{"formula": "Be atom occupying an Ta site in amorphous Ir₄₅Ta₅₅", "case": "mean over sites", "xc": "r2SCAN", "remark": "this method missed its lab check; a learned potential made the glass; only 2 sites gave a value; sites were chosen for an easy hop of the host's atom", "Q − Q_self for the vacancy hop, with Ta as the self-diffusing atom (barrier difference less binding) [eV]": 0.78}